{"formula": "Si(100)-(2×1), with one F on each dimer atom", "case": "etch step (*Si)2(*SiF)SiF + HF(g) → (*Si)2SiF2 + *SiHF (HF breaking the Si-Si dimer bond), 1.18 nm² cell", "xc": "ωB97M-V//r2SCAN+rVV10 with a CCSD(T) cluster correction", "remark": "not checked against measurements", "adsorption energy E_ads prior to reaction, with negative values for exothermic adsorption [eV]": -0.28, "reaction energy referenced to the separated reactants [eV]": -1.66}
{"formula": "α-cristobalite SiO2(101) with 4.9 single silanols per nm²", "case": "reaction O-H* + Hf(MeCp)2Me(OMe) → O-Hf(MeCp)2(OMe)* + CH4 (first ligand exchange), 1.63 nm² cell", "xc": "RPBE//r2SCAN+rVV10", "remark": "not checked against measurements", "E_ads of the unreacted molecule (negative = bound) [eV]": 0.27, "E(separated products) − E(separated reactants) [eV]": -1.38, "reaction energy from separated reactants to separated products, best site found [eV]": -1.41, "pre-desorption reaction energy, from separated reactants to adsorbed products [eV]": -1.09, "desorption energy of the gas-phase product [eV]": -0.30}